Calculated properties

According to DFT-r2SCAN, InSb (F-43m) at a substitutional Sn doping level of 2.3×10²⁰ cm⁻³ (In-site dopant fraction x = 1.56%) (periodically repeated neutral impurity, at the pure host's r2SCAN+rVV10 lattice constants, SOC not included) (remark: the same calculation in HSE06 missed its lab check; the sampled k-points may miss some valleys) has a Fermi level above the valence band edge of 0.924 eV, a rise of the absorption edge of 0.864 eV, an optical effective mass of the electrons of 0.159 m_e and a unscreened plasma energy of 1.40 eV. According to DFT-r2SCAN, an unsupported (001) film with a thickness of 2.86 nm, made of Ru2Al3 (No. 139) (slab of 20 atomic planes cleaved to leave Al 1.26 Å above the underlying Ru plane on each face, conduction along [010] at 300 K) (remark: not checked against measurements) has a ballistic conductance per width (Fermi level shifted by -0.2 eV) of 20.2 G₀/nm, a ballistic conductance per width (Fermi level shifted by -0.1 eV) of 18.8 G₀/nm, a ballistic conductance per width (Fermi level shifted by +0.1 eV) of 16.9 G₀/nm and a ballistic conductance per width (Fermi level shifted by +0.2 eV) of 16.0 G₀/nm. At the r²SCAN+rVV10 level, C (No. 194) (graphite-type, shear plane (10-10), shear direction [-12-10], all other σ_ij = 0) (remark: past the first instability in r2SCAN+rVV10) shows a volume change (at 21% shear strain) of 0.5 %, a volume change (at 24.5% shear strain) of 0.5 %, a volume change (at 25.4% shear strain) of 0.7 %, a volume change (at 26.2% shear strain) of 0.4 %, a volume change (at 28% shear strain) of 0.5 % and a volume change (at 31.5% shear strain) of 0.0 %. At the DFT-r2SCAN level, a Zn atom (neighbours O at 1.98, 2.02, 2.02 and 2.49 Å; H at 1.71 Å; nearest metal Zn at 3.12 Å; 1.71 Å from the defect) at interstitial H (charge -1; as H on metal; nearest metals Zn at 1.7 Å, In at 1.9 Å, In at 2.8 Å, Zn at 2.8 Å and Zn at 2.9 Å) in amorphous indium zinc oxide with an atomic In:Zn ratio of 1:5 (remark: not checked against measurements; a learned potential made the glass; usually not the lowest form at this charge; without the cell's charged background, about 0.2 eV higher per unit of positive charge; with the core hole its sign may differ) shows an initial-state Zn 1s binding-energy shift (relative to its element's mean in the defect-free film) of 0.00 eV and an initial-state Zn 1s binding-energy shift (relative to the same atom without the defect) of 0.13 eV.